r²SCAN predicts that BaCo6As4 in I4/mmm (remark: without LO-TO splitting) has an ω_max(Γ) of 315 cm^-1.